Computed values

Task: estimate the DD-r2SCAN result for a rhodium-on-germanium substitution in rutile germanium dioxide [No. 136] (overall spin moment 2 μB when the defect charge is +1, 1 μB when it is 0) (remark: such values missed their lab check).
Answer: emission width at 0 K (electron capture at charge +1) 0.56 eV

Q: What does rev-vdW-DF2//r2SCAN+rVV10 give for the ligand transfer F* + PCl3 → Cl* + PFCl2, which hands Cl to a top Li atom (originally bonded to 5 F) on LiF(100) (1.18 nm² cell) (remark: not checked against measurements; the product has a lower form)?
A: The reaction energy (from the separated reactants to the separated products) is 1.58 eV.

Q: What does PBEsol ΔSCF on r2SCAN+rVV10 geometries give for an N atom (in C6H18HfN3; bonded to 2 C and Hf; one of 2 alike) of the adsorbed product of the step Hf(NMe2)4 → Hf(NMe2)3* + NMe2* on bare Pt(111) (coverage 0.94 per nm²) (remark: not checked against measurements; the program warned about the relaxation's electronic state; the product may have lower forms)?
A: The core-level N 1s binding-energy shift (relative to N bonded to 2 C and Hf in gaseous Hf(NMe2)4, after adding the adsorbate-free surface's work function) is 0.39 eV.

Task: estimate the HSE06 at r2SCAN's lattice result for a silicon-on-hafnium substitution neighboring interstitial oxygen in ordered Hf₀.₅Zr₀.₅O₂ [No. 7] (polar orthorhombic phase, alternating Hf and Zr (001) planes, +2 charge state, 4-fold coordinated O site, C1 symmetry).
Answer: mean distance from Si to 3 O neighbours (for the defect's Si) 1.641 Å, bond length O-O (the shortest at the defect) 1.433 Å and bond length O-O (the 2nd shortest at the defect) 1.441 Å

Q: What does r2SCAN molecular dynamics give for the recoil ejection of CuH from the surface of initially clean Cu(111) with 6.1 H atoms added per nm² (outward-normal kick to the whole CuH group incl. shared ligands, 9 Cu-Cu, 1 Cu-H and 2 H-Cu bonds to the surface, Cu 0.94 Å below the highest atom, 0.66 nm² cell, 0 K, single trajectory at 5.365 eV recoil, departing fragment = kicked atoms plus ligands still attached, minus any that broke away)?
A: The kinetic energy of the departing fragment along the normal (at 13.99 fs) is 4.92 eV, the kinetic energy of the departing fragment along the normal (at 27.11 fs) is 4.60 eV, the kinetic energy of the departing fragment along the normal (at 40.22 fs) is 3.96 eV, the kinetic energy of the departing fragment along the normal (at 55.62 fs) is 2.91 eV, the kinetic energy of the departing fragment along the normal (at 75.42 fs) is 1.88 eV and the kinetic energy of the departing fragment along the normal (at 99.62 fs) is 0.96 eV.

Task: estimate the LAK on r2SCAN geometries result for an O atom (bonded to 3 In at 2.07 to 2.13 Å) in amorphous phase of In-Ga-Zn-O with 4:1:1 cation stoichiometry (defect-free quenched configuration #6) (remark: such values missed their lab check; a learned potential made the glass).
Answer: quadrupole coupling C_Q of ¹⁷O 4.54 MHz

Task: estimate the hybrid DFT (HSE06) result for a nitrogen-on-oxygen substitution neighboring a sulfur-on-oxygen substitution in wurtzite zinc oxide [No. 186] (charge 0, spin 1/2, about Cs symmetry, nucleus: S with 4 Zn at 2.25 to 2.29 Å, part of the defect, 3.15 Å from the atom with the most spin) (remark: the isotropic part lacks core polarization).
Answer: principal ³³S hyperfine value (smallest in size) 8.17 MHz, principal ³³S hyperfine value (middle in size) 8.28 MHz and principal ³³S hyperfine value (largest in size) 44.8 MHz

Q: What does binary-encounter-Bethe (BEB) theory on G0W0 levels//ωB97X-D3(BJ) give for gaseous SnEt2Cl2 (name: dichlorodiethyltin) (remark: not checked against measurements)?
A: The total electron-impact ionization cross section at 100 eV is 21.8 Å², the total electron-impact ionization cross section at 200 eV is 16.7 Å², the total electron-impact ionization cross section at 500 eV is 9.55 Å² and the total electron-impact ionization cross section at 1000 eV is 5.72 Å².

Q: What does DFT (r2SCAN) give for a manganese-on-zirconium substitution in m-zirconia (overall spin moment 3 μB when the defect charge is 0, 4 μB when it is -1)?
A: The mass-weighted displacement ΔQ between the charge states (0/-1) is 2.20 amu^½ Å and the largest displacement of an atom between the charge states (0/-1) is 0.23 Å.

Task: estimate the DD-PBE0 on HSE06 geometries result for a fluorine-on-oxygen substitution neighboring a nitrogen-on-oxygen substitution in alpha-alumina [No. 167] (charge +1, spin 1/2, about C1 symmetry, nucleus: Al with 4 O at 1.78 to 1.94 Å and 1 N at 1.88 Å, 1.88 Å from the atom with the most spin).
Answer: quadrupole coupling eQVzz/h of ²⁷Al 7.89 MHz and net spin on the atom (in its Voronoi cell) 0.000 electrons

Task: estimate the DFT-PBEsol result for layered hexagonal (held flat) GaN with Mg on 16.7% of the cation sites and Ge on 16.7% of the cation sites (stress-free, one quasi-random Ga32Mg8Ge8N48 cell) (remark: not checked against measurements).
Answer: energy relative to the wurtzite phase 383.3 meV per formula unit

Q: What does DD-PBE0 on r2SCAN geometries give for an Ni atom inserted into amorphous Ta₃N₅ (average of the lowest-energy sites of the cells) (remark: not checked against measurements; a learned potential made the glass)?
A: The transition level above valence band (+3/+2) is 0.66 eV and the transition level above valence band (+2/+1) is 1.41 eV.

Q: What does r2SCAN ΔSCF on r2SCAN+rVV10 geometries give for a Zr atom (in C7H11NZr; bonded to N and 5 C, and to 4 O of the surface) of the adsorbed product of the step O-H* + O-Zr(C5H5)(NMe2)2* → (O)2Zr(C5H5)(NMe2)* + HNMe2 (earlier: ZrCp(NMe2)3 binds at O-H and loses NMe2 as HNMe2) on hydroxylated m-HfO₂(-111) with terminal and bridging OH coverages of 2.3 and 2.3 nm⁻² (surface concentration Γ = 0.76 nm⁻²) (remark: not checked against measurements; the product may have lower forms; less sure for a transition metal in a compound)?
A: The core-level Zr 3d5/2 binding-energy shift (relative to Zr bonded to 3 N and 5 C in gaseous ZrCp(NMe2)3) is 0.48 eV, the initial-state part of the Zr 3d5/2 shift (relative to Zr bonded to 3 N and 5 C in gaseous ZrCp(NMe2)3) is 1.26 eV and the final-state (screening) part of the Zr 3d5/2 shift (relative to Zr bonded to 3 N and 5 C in gaseous ZrCp(NMe2)3) is -0.78 eV.

Q: What does ωB97M-V/C-PCM//B3LYP-D4 give for aqueous Ta-O scission with HF as the etching species (TaO(OH)₂-OTaO(OH)₂ cluster for Ta₂O₅) (with 3 extra explicit water molecules and 1 M etchant, route where the new group first attaches to the metal) (remark: this method missed its lab check; the change with temperature is unreliable; the metal has fewer neighbors than in many solids, so may react far more easily than its film; the metal may hold too few waters; ωB97M-V's barriers on metals are below measured ones; forms with a further bridge, which can be much lower, were left out)?
A: The log10 of the Eyring rate per bond in s⁻¹ (80 °C, 1 mol/L of etchant) is 1.1.

Q: What does HSE06 on r2SCAN geometries give for an In atom (bonded to 6 O; 3.51 Å from the defect) at an O vacancy holding one H (charge +1; as H on metal; the missing O was bonded to 1 Ga and 3 Zn; nearest metals Ga at 1.8 Å, Zn at 2.1 Å, Zn at 2.4 Å, Zn at 2.5 Å and In at 3.2 Å) in amorphous In-Ga-Zn oxide (In:Ga:Zn = 3:2:1) (remark: such values missed their lab check, which had only other elements; a learned potential made the glass)?
A: The quadrupole coupling C_Q of ¹¹⁵In is 190 MHz.

Task: estimate the r2SCAN-D4//ωB97X-D3(BJ) result for the gas-phase dissociation Pt(CO)3(SMe2) → Pt(CO)2(SMe2) + CO (remark: not checked against measurements).
Answer: bond dissociation energy at 0 K 0.92 eV

Q: What does rev-vdW-DF2 give for the reaction Ru(cymene)(tmm)* → Ru(cyclo[C(C(CH3)2)CHCHC(CH3)CHCH])(tmm)* + H* on Ru(0001) precovered with 7.5 NH per nm² (1.59 nm² cell, cymene: p-cymene, tmm: trimethylenemethane) (remark: the layer has a lower arrangement that the search missed)?
A: The C-H distance in the transition state (breaking bond) is 1.46 Å, the magnitude of the transition state's imaginary frequency (rigid slab) is 894 cm-1, the net Bader charge on the adsorbate in the transition state is -0.27 e and the zero-point correction to the forward barrier is -0.22 eV.

Task: estimate the transition-state theory with Eckart tunneling on r2SCAN-D4//ωB97X-D3(BJ) result for the gas-phase reaction Pt(CH₃)I(CO)₂ + HI → PtI₂(CO)₂ + CH₄ (remark: the same calculation in ωB97M-V missed its lab check on rates).
Answer: log10 of the rate constant in cm³ molecule⁻¹ s⁻¹ (100 °C, high-pressure limit) -24.1, log10 of the rate constant in cm³ molecule⁻¹ s⁻¹ (200 °C, high-pressure limit) -21.9, log10 of the rate constant in cm³ molecule⁻¹ s⁻¹ (300 °C, high-pressure limit) -20.4 and log10 of the rate constant in cm³ molecule⁻¹ s⁻¹ (400 °C, high-pressure limit) -19.4

Task: estimate the DD-PBE0 on HSE06 geometries result for a cobalt-on-gallium substitution in wurtzite gallium nitride [No. 186] (charge +1, spin 5/2, about C3v symmetry, nucleus: N with 1 Co at 1.90 Å and 3 Ga at 1.99 Å, 1.9 Å from the atom with the most spin).
Answer: isotropic ¹⁴N hyperfine coupling a 7.16 MHz, axial ¹⁴N hyperfine coupling b (A∥ = a + 2b) 1.61 MHz, quadrupole coupling eQVzz/h of ¹⁴N 0.07 MHz and net spin on the atom (in its Voronoi cell) 0.364 electrons

Q: What does HISS give for a Ga DB backed by three N atoms near the GaN(0001)/Al₂SiO₅ interface (0.9 Å into the GaN from interface 1, the Ga face, (0001), of GaN against Al2SiO5, total charge 0, reaction: among the atoms of Ga• + H2, a step that breaks H-H and forms Ga-H) (remark: one path at one site in one model; a more direct path may be much lower; not checked against measurements)?
A: The energy of the transition state relative to the neutral dangling bond alone and H2 in the gas is 1.65 eV.

Q: What does ωB97M-V//r2SCAN+rVV10 give for the reaction H(g) + Cl* → HCl(g) (abstraction by a radical) at a surface Si atom on otherwise H-saturated 4H-SiC(0001) (neighbouring Si atom carrying H, lateral cell area 0.98 nm²) (remark: not checked against measurements)?
A: The adsorption energy before reaction (negative if bound) is 0.03 eV, the reaction energy (from the separated reactants to the separated products) is 0.48 eV, the reaction energy (from the separated reactants to the adsorbed products, before desorption) is 0.34 eV and the desorption energy of the gaseous product is 0.14 eV.

Task: estimate the RPBE//rev-vdW-DF2 result for the reaction Mo((CH3)3CN)2(N(CH3)2)2* → Mo(CH3C(CH2)(CH3)N)((CH3)3CN)(N(CH3)2)2* + H* on Si-terminated tetragonal MoSi2(112) precovered with 2.4 N(CH3)2 per nm² (periodic surface cell of 1.65 square nanometres) (remark: the layer rearranges into a higher form than its reference, and a lower one may exist; the clean surface was searched harder than the layer; it binds differently on the clean surface).
Answer: energy of the transition state less that on the clean surface, both relative to the gas 2.36 eV

Q: What does r2SCAN+rVV10 give for an isolated CH₄ molecule on free-standing 1L h-BN with an 16-atom pyrene-type pore whose 10 rim atoms are each bonded to one H (permeation TS, relaxed defect asymmetric about the sheet plane, one side designated upper) (remark: the top lies outside the opening, and another way may avoid it; within the noise)?
A: The harmonic wavenumber of the guest with the sheet held still (10th highest mode) is 93 cm-1, the harmonic wavenumber of the guest with the sheet held still (11th highest mode) is 57 cm-1, the harmonic wavenumber of the guest with the sheet held still (12th highest mode, negative if imaginary) is -13 cm-1, the harmonic wavenumber of the guest with the sheet held still (13th highest mode, negative if imaginary) is -45 cm-1 and the harmonic wavenumber of the guest with the sheet held still (14th highest mode, negative if imaginary) is -89 cm-1.

Q: What does r2SCAN-D4/SMD//B3LYP-D4 with 12 explicit outer waters give for the reaction of [Hf(C₅H₇O₂)(OH)(H₂O)₄]²⁺ with C₅H₈O₂ in water to give [Hf(C₅H₇O₂)₂(H₂O)₄]²⁺ and H₂O (ligand, in any protonation state: acetylacetonate) (remark: not checked against measurements, and ωB97M-V/SMD's mean absolute error on binding constants is 2.5 log units)?
A: The log10 of the equilibrium constant at 25 °C is 4.9.